We ran r2SCAN meta-GGA on Al3Ir2Y2 (C2/m, No. 12) and found that its CIELAB lightness L* is 74, its CIE 1976 a* coordinate is 3, its CIE b* is 5 and its colour coordinate C* (CIELAB) is 6.
We ran r2SCAN meta-GGA on Ga2Ba3Ge4 (C2/m, No. 12) and found that its CIELAB lightness L* is 70, its CIE 1976 a* coordinate is -1, its CIE b* is -3 and its colour coordinate C* (CIELAB) is 3.
We ran r2SCAN meta-GGA on WZr2B6 (P6/mmm, No. 191) and found that its CIELAB lightness L* is 76, its CIE 1976 a* coordinate is 3, its CIE b* is 9 and its colour coordinate C* (CIELAB) is 10.
When Ga2Rh3Mg3B (P-62m, No. 189) is calculated with r2SCAN meta-GGA, the CIELAB lightness L* is 77, the CIE 1976 a* coordinate is -1, the CIE b* is 1 and the colour coordinate C* (CIELAB) is 1.